## SiO2/Si0.5Ge0.5(001) system with the in-plane lattice parameter fixed to that of Si, Si atom (bonded to 3 O at 1.62 to 1.66 Å and 1 Si at 2.47 Å; 1.3 Å from the defect's centre; 5.6 Å into the amorphous SiO2 from the interface) at an O vacancy (charge 0; 5.6 Å into the amorphous SiO2 from the interface) in a stack
r²SCAN ΔSCF on HSE06 geometries results
remark: atoms' shifts narrowly missed their lab check; one small model of the interface; the alloy is an ordered stand-in; the frozen core made Si's shifts 12% too large in test molecules
defect-induced shift in the Si 2p binding energy of the same atom: -0.62 eV

## SiO2-covered Si(110), Si atom (bonded to 1 F at 1.60 Å and 3 Si at 2.34 to 2.36 Å; bonded to the added F; 0.8 Å into the Si from the interface) at a Si dangling bond (backed by three Si, a centre of the Pb family) with added F (charge 0; 0.1 Å into the Si from the interface) in a stack
HSE06 ΔSCF results
remark: atoms' shifts narrowly missed their lab check; one small model of the interface; the frozen core made Si's shifts 12% too large in test molecules
defect-induced shift in the Si 2p binding energy of the same atom: 1.04 eV